Calculated properties

Calculations on a Ga atom (bonded to 4 O; 2.80 Å from the defect) at an O vacancy holding one H (charge -1; as H on metal; the missing O was bonded to 2 Ga and 2 Zn; nearest metals Ga at 1.8 Å, Zn at 2.5 Å, Ga at 2.9 Å, In at 3.3 Å and Zn at 3.5 Å) in amorphous InGaZnO4 of low density (5.24 g/cm³) with r2SCAN meta-GGA (remark: such values missed their lab check; a learned potential made the glass; it may ionize in a larger cell; metals trap two of the electrons, and in HSE06 such forms are almost never as stable as charge +1; includes a lasting rearrangement of the glass) yield a ⁷¹Ga QCC (C_Q) of 30.2 MHz and a quadrupolar asymmetry parameter η_Q of 0.28.